## Li15Mg9Pd11AgSn12 [P3m1]
r²SCAN+rVV10 results
average volume per atom: 17 Å³ per atom

## ReMoTa4N4 [P4/mmm]
DFT (r2SCAN) results
average volume per atom: 12 Å³ per atom

## MoTa2CN2 [Amm2]
DFT (r2SCAN) results
average volume per atom: 11 Å³ per atom

## Sn2O [Imma]
DFT (r2SCAN) results
average volume per atom: 33 Å³ per atom

## CuSmO3 [R-3c]
r²SCAN+U results
average volume per atom: 11 Å³ per atom

## DyTaN2 [P63/mmc]
DFT (r2SCAN) results
average volume per atom: 12 Å³ per atom

## Ti5Si4 [Pnma]
DFT (r2SCAN) results
average volume per atom: 15 Å³ per atom

## Mo4Tl2O13 [P31c]
r²SCAN+U results
average volume per atom: 17 Å³ per atom